{"formula": "Ni2Cu2Al3", "sg": "I4mm, tetragonal", "case": "under biaxial strain of +2.4% in the (001) plane", "xc": "r²SCAN+rVV10", "volume [Å³ per atom]": 12.2}